First-principles data

1. monoclinic Fe₇Co₆Ni (P2/m), -0.5% biaxial strain in the (001) plane: DFT-PBE V/N 11 Å^3/atom